At the DD-RSH-CAM level, a W dopant on an Al site in alpha-AlF3 shows a d_NN(W–F) at q = -3 of 1.98 Å and a Δr(W) from the lattice site, q = -3 of 0.74 Å.